Computed values

r2SCAN on r2SCAN+rVV10 geometries predicts that an N atom (in C6H18N3Sn; bonded to 2 C and Sn, and to Ti of the surface; one of 3 alike) of the adsorbed product of the step Sn(NMe2)4 → Sn(NMe2)3* + NMe2* on clean TiN(100) slab (adsorbed at a surface density of 0.86 × 10¹⁴ per cm²) (remark: the product may have lower forms) has an initial-state Bader charge of N (no core hole) of -1.23 e and a range of initial-state N 1s core-level shifts among like atoms (max − min) of 0.16 eV.